Be2PN3 in Cmc2_1 by r2SCAN meta-GGA -> enthalpy of formation -1.17 eV/atom
VCrMn4Co6B6 in Amm2 by r2SCAN meta-GGA -> ρ_calc 7.33 g cm⁻³, ΔE vs. competing phases 33 meV/atom, crystal binding energy relative to isolated atoms 5.18 eV/atom, density of states at the Fermi energy 0.50 per eV per atom